Simulation summary

## Cd(NH3)I2 (space group R3m, rhombohedral)
hybrid DFT (HSE06) results
computed E_g (direct): 3.40 eV

## Lu3GeO5N (space group Cmc21)
DFT-PBE results
ΔE_f: -2.69 eV per atom